DFT results

TlCr5Se8 (C2/m) | HSE06 hybrid DFT | computed smallest valence-to-conduction band separation at the same k-point 1.06 eV
Mg2SbS (R-3m, no. 166) | r2SCAN meta-GGA | plasma energy 5.01 eV | vF,rms 9.20 ×10⁵ m/s | product of resistivity and mean free path 19.5 ×10⁻¹⁶ Ω m² | lowest plasma frequency ωp 0.45 eV | largest principal plasma frequency 6.13 eV | resistivity–mean free path product along the best axis 13.1 ×10⁻¹⁶ Ω m²
FeTaTe2 (P2_1/c, no. 14) | r2SCAN+rVV10 | plasma energy 1.07 eV | vF,rms 2.36 ×10⁵ m/s | product of resistivity and mean free path 109 ×10⁻¹⁶ Ω m² | lowest plasma frequency ωp 0.73 eV | largest principal plasma frequency 1.39 eV | resistivity–mean free path product along the best axis 64.2 ×10⁻¹⁶ Ω m²
Sr2Al7Sn (P-4m2, no. 115) | r2SCAN meta-GGA | closest Al–Al contact distance 2.60 Å | Al–Sn nearest-neighbor distance 2.75 Å | Sr–Al nearest-neighbor distance 3.49 Å
Tl3PuS3 (P2_1/m, no. 11) | r2SCAN+rVV10 shifted to the HSE06 gap | computed onset–gap separation (E_onset − E_gap) 0.44 eV | E_onset (direct absorption, α = 10/μm) 2.98 eV | absorption coefficient at 589 nm from direct transitions 4.0 per μm | photovoltaic efficiency limit of a 0.5 μm film from direct optical transitions 20.1 %
ZrAuSn2 (P4/mmm, no. 123) | r2SCAN meta-GGA | absorptive part of the interband relative permittivity at 0.5 eV 86 | absorptive part of the interband relative permittivity at 0.75 eV 63 | absorptive part of the interband relative permittivity at 1 eV 36 | absorptive part of the interband relative permittivity at 1.25 eV 28 | absorptive part of the interband relative permittivity at 1.5 eV 24 | absorptive part of the interband relative permittivity at 2 eV 23
V2FeNiIr2Al2 (P-4m2, no. 115) | r2SCAN meta-GGA | N(EF) including spin-orbit coupling 0.70 per eV per atom | cohesive energy Ec including the spin-orbit interaction 5.38 eV/atom
TiFe2P2 (P-3m1, no. 164) | r2SCAN meta-GGA | electric field gradient Vzz at Ti 0.39 ×10²¹ V/m² | EFG asymmetry parameter η at the Ti site 0.32 | absolute value of eQV_zz/h at the titanium nucleus 2.33 MHz | highest nuclear quadrupole resonance frequency of titanium 0.494 MHz | electric field gradient Vzz at Fe -0.52 ×10²¹ V/m² | EFG asymmetry parameter η at the Fe site 0.61